DFT results

Formula; Space group; Theory; Result
Fr2HF; I41/amd; r2SCAN+rVV10; "H 1s electron count per atom (filled states) 1.6; H 1s-band center vs. VBM (occupied states) -0.67 eV; F 2p electron count per atom (filled states) 5.8; F 2p-band center vs. VBM (occupied states) -3.42 eV"
C8H15N3O2S; No. 2; r2SCAN+rVV10; "C 2p electron count per atom (filled states) 2.7; C 2p-band center vs. VBM (occupied states) -5.51 eV; H 1s electron count per atom (filled states) 0.6; H 1s-band center vs. VBM (occupied states) -6.10 eV; O 2p electron count per atom (filled states) 4.7; O 2p-band center vs. VBM (occupied states) -3.55 eV"
Y2Ag3SnSe6; C2/m; r²SCAN; "Se 4p electron count per atom (filled states) 4.7; Se 4p-band center vs. E_F (occupied states) -2.91 eV"
Rb3Cu2HgF9; No. 5; r2SCAN+U; "F 2p electron count per atom (filled states) 5.8; F 2p-band center vs. VBM (occupied states) -2.77 eV"
Y2AgGe2; No. 12; r²SCAN; "Y 4d electron count per atom (filled states) 2.1; Y 4d-band center vs. E_F (occupied states) -2.29 eV; Ag 4d electron count per atom (filled states) 9.7; Ag 4d-band center vs. E_F (occupied states) -5.63 eV; Ge 4s electron count per atom (filled states) 1.4; Ge 4s-band center vs. E_F (occupied states) -8.99 eV"
NbRuPtGa; No. 119; r²SCAN; "Nb 4d electron count per atom (filled states) 4.1; Nb 4d-band center vs. E_F (occupied states) -3.45 eV; Ru 4d electron count per atom (filled states) 7.4; Ru 4d-band center vs. E_F (occupied states) -2.64 eV; Pt 5d electron count per atom (filled states) 8.8; Pt 5d-band center vs. E_F (occupied states) -4.46 eV"
Sc2MnFeSi2C; No. 8; r²SCAN; "Sc 3d electron count per atom (filled states) 1.9; Sc 3d-band center vs. E_F (occupied states) -2.42 eV; Mn 3d electron count per atom (filled states) 5.9; Mn 3d-band center vs. E_F (occupied states) -2.45 eV; Fe 3d electron count per atom (filled states) 6.8; Fe 3d-band center vs. E_F (occupied states) -2.64 eV"
ZrTaAs; No. 62; r²SCAN; "As 4p electron count per atom (filled states) 3.6; As 4p-band center vs. E_F (occupied states) -4.92 eV"
Y4Ir; I4/m; r²SCAN; "Y 4d electron count per atom (filled states) 2.0; Y 4d-band center vs. E_F (occupied states) -1.49 eV; Ir 5d electron count per atom (filled states) 8.1; Ir 5d-band center vs. E_F (occupied states) -2.75 eV"
Ba2Sr6Cu5Co3O24; No. 3; r2SCAN+U; "Ba 5p electron count per atom (filled states) 5.9; Ba 5p-band center vs. E_F (occupied states) -9.77 eV; Cu 3d electron count per atom (filled states) 8.9; Cu 3d-band center vs. E_F (occupied states) -3.45 eV; Co 3d electron count per atom (filled states) 6.7; Co 3d-band center vs. E_F (occupied states) -5.34 eV"
Sr4RhPd; No. 15; r²SCAN; "Rh 4d electron count per atom (filled states) 9.0; Rh 4d-band center vs. E_F (occupied states) -1.68 eV; Pd 4d electron count per atom (filled states) 9.7; Pd 4d-band center vs. E_F (occupied states) -2.54 eV"
C12H25Cl3CuN4; No. 146; r2SCAN+rVV10; "N 2p electron count per atom (filled states) 3.2; N 2p-band center vs. VBM (occupied states) -5.54 eV; H 1s electron count per atom (filled states) 0.7; H 1s-band center vs. VBM (occupied states) -5.74 eV; Cu 3d electron count per atom (filled states) 9.4; Cu 3d-band center vs. VBM (occupied states) -1.91 eV"
Ca5Au2N4; No. 130; r²SCAN; "Au 5d electron count per atom (filled states) 9.4; Au 5d-band center vs. VBM (occupied states) -4.42 eV; N 2p electron count per atom (filled states) 4.7; N 2p-band center vs. VBM (occupied states) -1.68 eV"
Y4Mg3Au; P4/mmm; r²SCAN; "Y 4d electron count per atom (filled states) 2.4; Y 4d-band center vs. E_F (occupied states) -1.33 eV; Au 5d electron count per atom (filled states) 9.6; Au 5d-band center vs. E_F (occupied states) -5.03 eV"
LaCu2Sn2; No. 139; r²SCAN; "Sn 5s electron count per atom (filled states) 1.4; Sn 5s-band center vs. E_F (occupied states) -7.84 eV; Sn 5p electron count per atom (filled states) 3.1; Sn 5p-band center vs. E_F (occupied states) -2.91 eV"
La12ScAl3; P4/mmm; r²SCAN; "Al 3p electron count per atom (filled states) 2.1; Al 3p-band center vs. E_F (occupied states) -1.20 eV"
Sr2Pt4AgSi3; No. 115; r²SCAN; "Pt 5d electron count per atom (filled states) 9.1; Pt 5d-band center vs. E_F (occupied states) -3.78 eV; Ag 4d electron count per atom (filled states) 9.8; Ag 4d-band center vs. E_F (occupied states) -4.98 eV; Si 3p electron count per atom (filled states) 3.0; Si 3p-band center vs. E_F (occupied states) -3.83 eV"
Ba4Ir; Fdd2; r²SCAN; "Ba 5p electron count per atom (filled states) 6.0; Ba 5p-band center vs. E_F (occupied states) -14.24 eV; Ir 5d electron count per atom (filled states) 8.8; Ir 5d-band center vs. E_F (occupied states) -1.95 eV"
Tl2Ni(SO4)2·6H2O; P21/c; r2SCAN+U; "H 1s electron count per atom (filled states) 0.4; H 1s-band center vs. VBM (occupied states) -7.13 eV; S 3p electron count per atom (filled states) 1.2; S 3p-band center vs. VBM (occupied states) -5.91 eV; O 2p electron count per atom (filled states) 5.0; O 2p-band center vs. VBM (occupied states) -3.32 eV"
Cu2NiPaO6; No. 15; r2SCAN+U; "Pa 5f electron count per atom (filled states) 1.4; Pa 5f-band center vs. VBM (occupied states) -2.48 eV; O 2p electron count per atom (filled states) 4.9; O 2p-band center vs. VBM (occupied states) -3.06 eV"
Ni5RuGa6; Cmmm; r²SCAN; "Ni 3d electron count per atom (filled states) 8.9; Ni 3d-band center vs. E_F (occupied states) -2.23 eV; Ru 4d electron count per atom (filled states) 7.6; Ru 4d-band center vs. E_F (occupied states) -2.74 eV; Ga 4s electron count per atom (filled states) 1.0; Ga 4s-band center vs. E_F (occupied states) -7.95 eV"
Sc8InS4; No. 87; r²SCAN; "Sc 3d electron count per atom (filled states) 1.9; Sc 3d-band center vs. E_F (occupied states) -1.97 eV; In 5s electron count per atom (filled states) 1.3; In 5s-band center vs. E_F (occupied states) -5.65 eV; In 5p electron count per atom (filled states) 2.7; In 5p-band center vs. E_F (occupied states) -1.88 eV"
ScRuAs; No. 189; r²SCAN; "Sc 3d electron count per atom (filled states) 1.9; Sc 3d-band center vs. E_F (occupied states) -2.78 eV; Ru 4d electron count per atom (filled states) 7.4; Ru 4d-band center vs. E_F (occupied states) -2.54 eV; As 4s electron count per atom (filled states) 1.5; As 4s-band center vs. E_F (occupied states) -12.36 eV"
TiMnRhIr; No. 216; r²SCAN; "Ir 5d electron count per atom (filled states) 8.1; Ir 5d-band center vs. E_F (occupied states) -3.55 eV"
Li5SbS; P4/mmm; r²SCAN; "Sb 5s electron count per atom (filled states) 1.6; Sb 5s-band center vs. VBM (occupied states) -8.92 eV; Sb 5p electron count per atom (filled states) 4.9; Sb 5p-band center vs. VBM (occupied states) -1.93 eV; S 3p electron count per atom (filled states) 5.4; S 3p-band center vs. VBM (occupied states) -4.02 eV"
C10H14GeN6O4; No. 15; r2SCAN+rVV10; "Ge 4s electron count per atom (filled states) 0.8; Ge 4s-band center vs. VBM (occupied states) -10.10 eV; Ge 4p electron count per atom (filled states) 1.2; Ge 4p-band center vs. VBM (occupied states) -7.39 eV; C 2p electron count per atom (filled states) 2.7; C 2p-band center vs. VBM (occupied states) -4.67 eV"
TlPd(SO4)2; No. 2; r²SCAN; "Tl 6s electron count per atom (filled states) 2.0; Tl 6s-band center vs. VBM (occupied states) -2.36 eV; Tl 6p electron count per atom (filled states) 0.4; Tl 6p-band center vs. VBM (occupied states) -4.04 eV; Pd 4d electron count per atom (filled states) 8.1; Pd 4d-band center vs. VBM (occupied states) -2.88 eV"
La2FeCo3; Cm; r²SCAN; "La 5d electron count per atom (filled states) 2.7; La 5d-band center vs. E_F (occupied states) -2.41 eV; La 4f electron count per atom (filled states) 0.3; La 4f-band center vs. E_F (occupied states) -1.59 eV; Fe 3d electron count per atom (filled states) 6.6; Fe 3d-band center vs. E_F (occupied states) -2.81 eV"
CaZn5Al2; No. 71; r²SCAN; "Zn 3d electron count per atom (filled states) 10; Zn 3d-band center vs. E_F (occupied states) -7.72 eV; Al 3p electron count per atom (filled states) 3.4; Al 3p-band center vs. E_F (occupied states) -2.98 eV"
NiGaSn; No. 216; r²SCAN; "Sn 5s electron count per atom (filled states) 1.3; Sn 5s-band center vs. E_F (occupied states) -7.87 eV; Sn 5p electron count per atom (filled states) 2.6; Sn 5p-band center vs. E_F (occupied states) -3.79 eV"
SrLaNi4Si2; No. 187; r²SCAN; "La 5d electron count per atom (filled states) 2.1; La 5d-band center vs. E_F (occupied states) -2.50 eV; La 4f electron count per atom (filled states) 0.2; La 4f-band center vs. E_F (occupied states) -1.83 eV; Ni 3d electron count per atom (filled states) 8.9; Ni 3d-band center vs. E_F (occupied states) -2.04 eV"
half-Heusler HfRhSb; No. 216; r²SCAN; "Sb 5p electron count per atom (filled states) 3.6; Sb 5p-band center vs. VBM (occupied states) -3.57 eV"